Calculated properties

PBEsol+D3(BJ) predicts that AuPb₂Sn₂ [Ccc2] (remark: doubtful: it includes the strain energy of another functional's geometry) has a ΔH_f of -0.1 eV per atom.
EAM (force field) predicts that B2 WMo [Pm-3m] (-4.5% uniaxial strain along [111]) has a cell volume per atom of 16 Å^3/atom.
DFT-r2SCAN gives Ti₂TaPd₃Ge₃ [Amm2] (+3% biaxial strain in (100), no Poisson relaxation) a density of electronic states g(E) within roughly 0.2 eV on either side of the Fermi level of 0.513 states/eV per atom, an E(ε) − E(0) of 31.63 meV atom⁻¹ and a mean biaxial stress (tension positive) of 10.11 GPa.
DFT-PBE gives SiGe [P2₁] a cell volume per atom of 22 Å^3/atom.
DFT-PBE gives Pb2TiSnO6 [Pmm2] a mass density of 8.182 g/cm³, an avg. NN distance r_NN of 2.063 Å, a lattice parameter along the a axis of 4.029 Å, a b-axis length of 7.997 Å, a c-axis length of 4.265 Å and an average of the 12 shortest interatomic distances from the Pb site of 2.929 Å.
GW (G0W0@LDA) gives BaTiO2S [Pmm2] a calculated minimum direct energy gap of 3.036 eV.
PBE+U gives EuCo₉Ge₄ [I4/mcm] a cell volume per atom of 13 Å^3/atom.
DFT-PBE predicts that SrCaFe₂O₄ [I4/mmm] has a ΔH_f of -2.0 eV per atom.
DFT (LDA) gives CO2 [P3121] (at 4 GPa) (remark: doubtful: it includes the strain energy of another functional's geometry) an enthalpy difference with respect to the P41212 structure of 63.97 meV atom⁻¹.
SevenNet-0 (machine-learned potential) predicts that Zr₁₂MnCoTe₄ [P6̄2m] has a bulk modulus of 99 GPa.
DFT (LDA) gives CoSnH₃ [Cmcm] (+1.5% uniaxial strain parallel to [001]) a density of electronic states g(E) within roughly 0.2 eV on either side of the Fermi level of 0.334 states/eV per atom, an E(ε) − E(0) of 0.638 meV atom⁻¹ and a uniaxial normal stress (compression negative) of 1.443 GPa.
MACE-MPA-0+D3(BJ) (machine-learned potential) gives Sr₂SnTiO₆ [I4/m] a ΔH_f of -2.9 eV per atom.